DFT results

- SiC in P63mc, Mg on Si's site at the Si core of the basal 90° Shockley partial, 4H polytype, Burgers vector 1/3⟨1-100⟩, line along ⟨11-20⟩, glide plane (0001), core structure: glide set, with the single-period reconstruction, one defect per 12.3 Å of line: r²SCAN (remark: not checked against measurements) transition level above the bulk valence band (+1/0, at the core) 0.62 eV, transition level above the bulk valence band (0/-1, at the core) 1.52 eV, transition level above the bulk valence band (-1/-2, at the core) 1.66 eV, transition level above the bulk valence band (+1/0, in the bulk) 0.06 eV, transition level above the bulk valence band (0/-1, in the bulk) 0.43 eV, transition level above the bulk valence band (-1/-2, in the bulk) 0.89 eV
- Si in Fd-3m, Hf_i at the Lomer dislocation, Burgers vector 1/2⟨110⟩, line along ⟨110⟩, glide plane (001), core structure: 5/7 ring, one defect per 15.4 Å of line: r²SCAN (remark: not checked against measurements; the crystal between the cell's cores is strongly sheared) transition level above the bulk valence band (+1/0, in the bulk) 0.63 eV, transition level above the bulk valence band (0/-1, in the bulk) 0.72 eV
- GaP in F-43m, Si on Ga's site at the P core of the 30° Shockley partial, Burgers vector 1/6⟨112⟩, line along ⟨110⟩, glide plane (111), core structure: glide set, with its core atoms paired along the line, one defect per 15.4 Å of line: r²SCAN (remark: not checked against measurements; includes the potential of a charged line, which depends on the cell) transition level above the bulk valence band (+1/-1, at the core) 0.70 eV
- GaAs in F-43m, Ga on the As sublattice at the Ga-terminated core of the 60° perfect dislocation, Burgers vector 1/2⟨110⟩, line along ⟨110⟩, glide plane (111), core structure: glide set, with a 5/7 ring and a single period, one defect per 16.0 Å of line: HSE06 on r²SCAN geometries (remark: not checked against measurements; includes the potential of a charged line, which depends on the cell) transition level above the bulk valence band (0/-2, at the core) 0.58 eV